First-principles data

Ge-segregated Ru(0001)/TaN(0001) coincidence interface, with TaN in the WC prototype and Ta-terminated, Γ = 1/1.01 atoms/nm², 16:13 interface supercell, twisted by 13.9°, TaN lattice strained 2.2% and 2.2% by DFT (r2SCAN) (remark: not checked against measurements; an idealized interface, with no sites tried inside the TaN; the host has moments that may be an artifact; the conductor would break within itself first) -> free-surface segregation energy from a substitutional site in bulk Ru (negative if bound) (solute on the TaN fracture surface) -1.49 eV
Rh at the symmetric [1-210] tilt grain boundary with (10-12) boundary plane in hcp Ru, 1 solute atom per 0.69 nm² by DFT (r2SCAN) (remark: not checked against measurements) -> free-surface segregation energy from a substitutional site in bulk Ru (negative if bound) (solute at its most stable site on either fracture surface) -0.40 eV